DFT-PBEsol run on Be (Cmcm) finished: N(E) within ~0.4 eV of EF = 0.066 states/eV per atom
DFT-PBEsol run on AlSb(110) surface, 4.4 Å thick layer finished: mean distance to the closest neighbouring atom = 2.621 Å, height difference between the highest and lowest nuclei in the film = 2.749 Å, separation of the closest pair of atoms = 2.621 Å
r2SCAN+D3(BJ) run on SnPtS4 (No. 12), sheet, 2-layer slab finished: electron affinity = 5.06 eV
DFT-PBEsol run on α-LiAlO2(11-20) surface (No. 166), 8.4 Å thick layer finished: surface formation energy = 2.20 J/m^2
DFT (LDA) run on Al (Fm-3m), (001) surface, 10.0 Å film finished: mean distance to the closest neighbouring atom = 2.817 Å, height difference between the highest and lowest nuclei in the film = 8.127 Å, separation of the closest pair of atoms = 2.817 Å
DFT-PBEsol run on SnGe3Si8 (No. 156), P at the Si position (PSi) (site 5 of 8), 1 of 24 replaced finished: lattice constant a = 3.935 Å, unit cell dimension c = 19.46 Å, mean distance between the dopant and its 4 nearest neighbours = 2.397 Å, relative change in volume per atom = -0.073 %
HSE06@PBE run on GaS, neutral S on the Ga site (SGa) in a sheet, periodic cell with 36 atoms (remark: doubtful) finished: electron affinity = 5.57 eV
DFT-PBEsol run on B2 CoAl (Pm-3m), (110) surface, 6.0 Å film finished: electron work function = 4.92 eV
optB88-vdW run on Mo2SSe3 (Cm), sheet, 3 layers (remark: doubtful) finished: electron affinity = 3.98 eV
DFT (r2SCAN) run on WMoSe2Te2 (P3m1), As substituting for Se (next to 3 W), 25% As (remark: doubtful: the moment doesn't fit the electron count, so bands are partly filled on this k-mesh) finished: calculated ε(lowest unoccupied) − ε(highest occupied) = 0.000 eV
DFT (LDA) run on TlSe-type TlInTe2 (I4/mcm), (101) surface, 10.7 Å film finished: surface formation energy = 0.49 J/m^2
DFT (r2SCAN) run on SnCuO2 (No. 99) (remark: doubtful) finished: N(E) within ~0.2 eV of EF = 0.296 states/eV per atom
PW91 run on Nb3AlC2 (No. 194) finished: N(E) within ~0.4 eV of EF = 0.286 states/eV per atom
PBE+D3(BJ) run on Ag2Ga2TeSe3 (Fmm2), Mg substituting for Ga, 1 in 8 (remark: doubtful: it includes the strain energy of another functional's geometry) finished: substitution energy E_sub = -0.70 eV
PBE+D4 run on Cd5S3Te2(100) surface (No. 119), 6.6 Å thick layer (remark: doubtful: it includes the strain energy of another functional's geometry) finished: surface formation energy = 0.46 J/m^2
DFT-PBEsol run on GeSiO4(001) surface (No. 14), 7.0 Å thick layer finished: electron affinity = 4.26 eV